First-principles data

crystal & space group & method & remark & energy of mixing from NaBaIn3P4 and NaBaGa3P4 in the P-43m structure [meV/atom] \\
\hline
NaBaIn$_{2}$GaP$_{4}$ & P$\bar{4}$2m, No. 111 & rSCAN & doubtful: it includes the strain energy of another functional's geometry & -13.59 \\